Calculated properties

At the DFT-PBEsol level, ordered InTa0.5Nb0.5O4 (No. 3) shows a hole eff. mass (directional harmonic avg.) of 1.978 m0, a shear modulus (VRH average) of 68.29 GPa, a Young's modulus (Voigt–Reuss–Hill average) of 181.6 GPa, a highest zone-center phonon frequency of the computed cell of 798.6 cm⁻¹, a mixing energy relative to InNbO4 and InTaO4 in the P2/c structure of -0.047 meV per atom and a Poisson's ratio from the Hill-averaged bulk and shear moduli of 0.330.
According to r2SCAN+D3(BJ), β-vanadium(V) oxide (No. 11) has a hole eff. mass (directional harmonic avg.) of 2.352 m0.
At the GLLB-SC level, Hf3Zr3S2Se10 (No. 8) shows a hole eff. mass (directional harmonic avg.) of 0.326 m0.
At the MS1 level, Ca2LaInSe3S (No. 6) (remark: doubtful: the gap is so narrow that the bands may be inverted) shows a hole eff. mass (directional harmonic avg.) of 0.488 m0.
According to rVV10, an ultrathin sheet of γ-indium monoselenide (N = 3 layers) has a hole eff. mass (directional harmonic avg.) of 1.301 m0.
At the r2SCAN+D3(BJ) level, CaZnAsCl (No. 166) shows a hole eff. mass (directional harmonic avg.) of 0.335 m0.
At the DFT-PBEsol level, ordered Rb0.5Li0.5HBr2 (No. 23) shows a hole eff. mass (directional harmonic avg.) of 1.329 m0, a shear modulus (VRH average) of 5.50 GPa, a Young's modulus (Voigt–Reuss–Hill average) of 14.27 GPa, a highest zone-center phonon frequency of the computed cell of 1052 cm⁻¹, a Poisson's ratio from the Hill-averaged bulk and shear moduli of 0.297 and an aggregate compressional wave velocity VP of 2.427 km s⁻¹.
According to optB88-vdW, CuAl2AsSe2 (No. 22) has a hole eff. mass (directional harmonic avg.) of 0.342 m0.
At the rMGGAC level, ordered MoSSe0.5Te0.5 (No. 8) shows a hole eff. mass (directional harmonic avg.) of 1.114 m0.
According to TM, K3Ag3As2 (R-3m) has a hole eff. mass (directional harmonic avg.) of 0.463 m0.
According to rev-vdW-DF2, an ultrathin sheet of ordered In0.75Ga0.25Se (No. 6) (thickness 1 layer) (remark: doubtful) has a hole eff. mass (directional harmonic avg.) of 6.308 m0.
At the r2SCAN+D3(BJ) level, an ultrathin sheet of ordered WS1.5Te0.5 (No. 12) (thickness 1 layer) (remark: doubtful) shows a hole eff. mass (directional harmonic avg.) of 2.834 m0.
According to DFT-PBEsol, MgZn3Se2TeS (Cm) has a hole eff. mass (directional harmonic avg.) of 0.282 m0, a shear modulus (VRH average) of 23.25 GPa, a Young's modulus (Voigt–Reuss–Hill average) of 61.52 GPa, a highest zone-center phonon frequency of the computed cell of 332.3 cm⁻¹, a mixing energy relative to MgZn3Se2Te2 and MgZn3Se2S2 in the Cmm2 structure of 14.91 meV per atom and a Poisson's ratio from the Hill-averaged bulk and shear moduli of 0.323.
According to DFT-PBEsol, Lu2SbPO8 (No. 111) (remark: doubtful) has a hole eff. mass (directional harmonic avg.) of 2.848 m0.
According to mTASK, Al5P4Sb (Imm2) has a hole eff. mass (directional harmonic avg.) of 0.347 m0.
At the DFT-PBEsol level, ordered Al0.5In0.5As0.25Sb0.75 (No. 5) shows a hole eff. mass (directional harmonic avg.) of 0.079 m0, a shear modulus (VRH average) of 26.29 GPa, a Young's modulus (Voigt–Reuss–Hill average) of 67.41 GPa, a highest zone-center phonon frequency of the computed cell of 327.3 cm⁻¹, a mixing energy relative to In4AsSb3 and Al4AsSb3 in the I-42m structure of 0.231 meV per atom and a Poisson's ratio from the Hill-averaged bulk and shear moduli of 0.282.
At the DFT-PBEsol level, Na3BrI2 (I4/mmm) (remark: doubtful) shows a hole eff. mass (directional harmonic avg.) of 0.842 m0.
According to DFT-r2SCAN, BaPbSr2Hf2S8 (No. 38) (remark: doubtful) has a hole eff. mass (directional harmonic avg.) of 0.983 m0.
According to M11-L, Ge2Mg2SeS2Te (Cm) has a hole eff. mass (directional harmonic avg.) of 0.468 m0 and a median photon energy of the optical transitions of 4.240 eV.
According to DFT-r2SCAN, BaSrYTaO6 (No. 82) (remark: doubtful) has a hole eff. mass (directional harmonic avg.) of 3.105 m0.
According to r2SCAN+D3(BJ), Bi2Sb4S4Te5 (Cm) (remark: doubtful: the gap is so narrow that the bands may be inverted) has a hole eff. mass (directional harmonic avg.) of 0.165 m0.
At the MS2 level, a sheet of α-SnSe (Pnma) (2 layers) shows a hole eff. mass (directional harmonic avg.) of 0.234 m0.
At the PBEsol+D3 level, Mg3HgSe4 (P-43m) shows a hole eff. mass (directional harmonic avg.) of 0.366 m0.
According to DFT-r2SCAN, FrLi2AgS2 (No. 12) has a hole eff. mass (directional harmonic avg.) of 1.814 m0 and a median photon energy of the optical transitions of 5.892 eV.
At the DFT-PBEsol level, Cu2HfSe3 (No. 12) shows a hole eff. mass (directional harmonic avg.) of 0.370 m0, a shear modulus (VRH average) of 26.28 GPa, a Young's modulus (Voigt–Reuss–Hill average) of 68.20 GPa, a Poisson's ratio from the Hill-averaged bulk and shear moduli of 0.298 and an aggregate compressional wave velocity VP of 3.492 km s⁻¹.
At the DFT (LDA) level, AgAlSeSO8 (Cm) (remark: doubtful) shows a hole eff. mass (directional harmonic avg.) of 3.738 m0.
According to DFT-r2SCAN, ordered BiSb2O4Br0.5Cl0.5 (No. 139) has a hole eff. mass (directional harmonic avg.) of 0.777 m0, a shear modulus (VRH average) of 37.99 GPa, a Young's modulus (Voigt–Reuss–Hill average) of 97.74 GPa, an elastic constant C11 of 216.2 GPa, an elastic constant C12 of 42.33 GPa and an elastic constant C13 of 35.53 GPa.
According to PBEsol+D3(BJ), ordered Zn0.5Cd0.5S0.25Se0.5Te0.25 (No. 38) has a hole eff. mass (directional harmonic avg.) of 0.153 m0.
At the DFT-r2SCAN level, ordered ZnSn0.5Si0.5N2 (No. 31) shows a hole eff. mass (directional harmonic avg.) of 1.177 m0.
According to DFT (LDA), Ca4GeTe3S2 (No. 1) has a hole eff. mass (directional harmonic avg.) of 0.584 m0 and a mixing energy relative to Ca4GeS5 and Ca4GeTe5 in the I4 structure of 57.75 meV per atom.
At the AM05 level, CsMgTlTe2 (No. 12) shows a hole eff. mass (directional harmonic avg.) of 2.163 m0.
According to DFT-PBEsol, K2PbGe2Se4 (No. 12) (remark: doubtful) has a hole eff. mass (directional harmonic avg.) of 0.269 m0.